* acac dissociation from adsorbed Al(acac)Cl2 to AlCl2* + acac* on Al-terminated Ni2Al3(10-11), acac: acetylacetonate: rev-vdW-DF2 (remark: this method puts whole depositions too far uphill) ΔE_rxn (species adsorbed separately) 0.46 eV
* otherwise clean Si(001)-2×1 in which one Ge atom sits in the nearest like top site that has no bond to the site, reaction SiH2Cl* → SiHCl* + H* (decomposition of an adsorbed fragment; the group's H moves to a surface Si atom that is three or more bonds from its site, and its Si atom bonds to a surface Ge atom that is two bonds from its site) at the two atoms of one dimer (Si-SiH2Cl and Si-Cl), slab model with a 2.36 nm² lateral cell: RPBE//r²SCAN+rVV10 (remark: not checked against measurements; a bare dimer is flat rather than buckled in some state; the reference surface relaxed to a lower form) energy of the products relative to the reactants 0.06 eV, reaction energy into the product at the optimal site identified -0.84 eV
* TaF* to Ta* + F* step over Al-terminated Al3Ta(110) pre-covered by C at 9.3 per nm², slab area 1.4 × 10⁻¹⁴ cm² per cell: rev-vdW-DF2 (remark: this method puts whole depositions too far uphill; the surface itself rearranges; the layer rearranges into a lower form than its reference; an adsorbed state may be short-lived; the layer has a lower arrangement that the search missed; the search may have missed a lower arrangement of the layer; may include a further rebuilding of the surface) ΔE_rxn (species adsorbed separately) -0.77 eV
* a-Si:H with 10 at.% H (H12Si108 model), reaction Si-H + HBr → Si-Br + H2 of one molecule with one Si-H bond, one 1.5 Å Si–H bond chosen for a low-energy product, attacked Si bonded to 1 H and 3 Si, leaving H bonded to 1 Si: r²SCAN on r²SCAN+rVV10 geometries (remark: the same calculation in r2SCAN+rVV10 missed its lab check on reaction energies; a learned potential made the glass; some cells of the glass have a lower form) reaction energy (relative to the gas-phase molecule and pristine glass, by-product in the gas phase, negative if exothermic) -0.75 eV
* the reaction AlH(CH3)2Cl* + RuCl(CO)3* → Al(CH3)2Cl* + RuHCl(CO)3* on Al/Ru-terminated RuAl(110): optB88-vdW//rev-vdW-DF2 (remark: this method puts whole depositions too far uphill) ΔE_rxn (species adsorbed separately) -0.02 eV
* H-Si(110) surface with each top Si atom singly terminated, etch step (*Si)(*SiH)SiF2 + HF(g) + HF(g) → (*Si)SiF3 + *SiH2 + HF(g) (HF breaking the Si-Si chain bond, with a second HF as the proton's relay; once the site has reacted with 1 HF), simulation box with 1.25 nm² in-plane area: r²SCAN+rVV10 (remark: not checked against measurements; other bonds change too) ΔE (separated reactants → separated products) -0.77 eV, reaction energy from separated reactants to adsorbed products -1.10 eV, energy required to desorb the volatile reaction product 0.32 eV
* Ta(CH3O)5(NH2)* decomposition to Ta(CH3O)5* and NH2* over the N-terminated (10-11) facet of epsilon-TaN: r²SCAN+rVV10//rev-vdW-DF2 (remark: this method puts whole depositions too far uphill) ΔE_rxn (species adsorbed separately) -2.04 eV
* LiF(100), ligand transfer F* + B(NMe2)3 → NMe2* + BF(NMe2)2, which hands NMe2 to a top Li atom (originally bonded to 5 F), 1.18 nm² cell: rev-vdW-DF2//r²SCAN+rVV10 (remark: not checked against measurements; a surface atom is also pulled from its site; the product has a lower form) ΔE_rxn (separated reactants → separated products) 3.05 eV, reaction energy of the product desorption step 0.75 eV
* the reaction AlCpCl* → AlCl* + (Cp)* on Al/Cu-terminated η2-CuAl(001) (axes b < c < a): optB88-vdW//rev-vdW-DF2 (remark: this method puts whole depositions too far uphill) ΔE_rxn (species adsorbed separately) -0.36 eV
* reaction Ni(tmeda)* → Ni(CH3N(CH2)CH2CH2N(CH3)CH3)* + H* on Al-terminated NiAl(100), tmeda: tetramethylethylenediamine: RPBE//rev-vdW-DF2 (remark: this method puts whole depositions too far uphill) ΔE_rxn (species adsorbed separately) -0.59 eV
* O* + NH3* → OH* + NH2* on Si-terminated Mo5Si3(110): r²SCAN+rVV10//rev-vdW-DF2 (remark: not checked against measurements) ΔE_rxn (species adsorbed separately) -0.14 eV
* AlH(CH3)Cl(ads) → AlH(CH3)(ads) + Cl(ads) on Al/Cu-terminated θ-CuAl2(101): RPBE//rev-vdW-DF2 (remark: this method puts whole depositions too far uphill) ΔE_rxn (species adsorbed separately) -0.01 eV
* the reaction Al(C2H5)Cl2* → AlCl2* + C2H5* on Al-terminated D023-ZrAl3(110): rev-vdW-DF2 (remark: this method puts whole depositions too far uphill) ΔE_rxn (species adsorbed separately) 0.31 eV
* the reaction CF3* → CF2* + F* on Pt(111): r²SCAN+rVV10//rev-vdW-DF2 (remark: not checked against measurements) ΔE_rxn (species adsorbed separately) 0.61 eV
* C2 dissociation (C2* → 2 C*) over Ir(100): RPBE//rev-vdW-DF2 (remark: not checked against measurements) ΔE_rxn (species adsorbed separately) -1.23 eV
* HfAl2O5 glass, reaction Hf-O + H2 → Hf-H + H-O of one molecule with one Hf-O bond, at one representative 2.11 Å Hf–O bond, attacked Hf coordinated by 8 O, leaving O by 2 Al and 1 Hf at 106° and 113° to that bond: r²SCAN on r²SCAN+rVV10 geometries (remark: the same calculation in r2SCAN+rVV10 missed its lab check on reaction energies; a learned potential made the glass; other bonds change too; the search is unsure in glasses with a metal; the attacked bond doesn't fully break) energy of reaction from the separated gas molecule and glass, negative when energetically favored 2.04 eV
* otherwise hydrogen-terminated AlN(0001) 2×2 surface with nitrogen adatoms, reaction C2H5* + H* → C2H6(g) (recombinative desorption) at an adatom and the nearest rest atom (N-C2H5 and Al-H), slab model with a 1.00 nm² lateral cell: r²SCAN+rVV10 (remark: not checked against measurements) ΔE_rxn (separated products) 1.88 eV, reaction energy to the adsorbed products, before desorption 1.43 eV, E_des (product) 0.45 eV
* HCOOH(ads) → HCO(ads) + OH(ads) on Rh(100): RPBE//rev-vdW-DF2 (remark: not checked against measurements) ΔE_rxn (species adsorbed separately) -0.29 eV
* CN* → C* + N* on C-precovered Mo(321) (9.0 C atoms/nm²), slab area 1.11 × 10⁻¹⁴ cm² per cell: rev-vdW-DF2 (remark: not checked against measurements; the surface itself rearranges; the search may have missed a lower arrangement of the layer; may include a further rebuilding of the surface) ΔE_rxn (species adsorbed separately) -0.71 eV
* SiF4* → SiF3* + F* elementary reaction on Si-terminated ZrSi2 ((021) facet, axes c < a < b): optB88-vdW//rev-vdW-DF2 (remark: not checked against measurements) ΔE_rxn (species adsorbed separately) -0.81 eV
* SiH4* → SiH3* + H* on F-precovered, Si-terminated Mo3Si(110) (17.7 F/nm²), slab area 1.35 × 10⁻¹⁴ cm² per cell: RPBE//rev-vdW-DF2 (remark: not checked against measurements; the surface itself rearranges; it may split as it lands; the layer rearranges into a higher form than its reference, and a lower one may exist) ΔE_rxn (species adsorbed separately) 2.19 eV
* SiO2(101) (α-cristobalite, 4.9 single silanols/nm²), reaction O-SiH2I* + H2O2 → O-SiHI(OH)* + H2O (oxidant's insertion; following O-H* + SiH2I2 → O-SiH2I* + HI; the grafted Si is bonded to one O of the surface), simulation box cross-sectional area: 1.63 nm2: HSE06-D3(BJ)//r²SCAN+rVV10 with a CCSD(T) cluster correction (remark: not checked against measurements; other bonds change too) ΔE_rxn (separated reactants → separated products) -5.07 eV, reaction energy from isolated reactants to adsorbed products (before desorption) -5.76 eV, energy cost of releasing the product molecule from the surface into the gas phase 0.69 eV
* surface reaction Si3H8* → SiH3SiH2SiH2* + H* on silicon-terminated CoSi2(111) precovered with 1.8 PF3/nm², slab area 1.12 × 10⁻¹⁴ cm² per cell: optB88-vdW//rev-vdW-DF2 (remark: not checked against measurements) ΔE_rxn (species adsorbed separately) -0.55 eV
* reaction Al(CH3)* → Al* + CH3* on Al/Rh-terminated RhAl(110) precovered with 5.9 P per nm², slab area 1.01 × 10⁻¹⁴ cm² per cell: r²SCAN+rVV10//rev-vdW-DF2 (remark: this method puts whole depositions too far uphill; the surface itself rearranges) ΔE_rxn (species adsorbed separately) 0.10 eV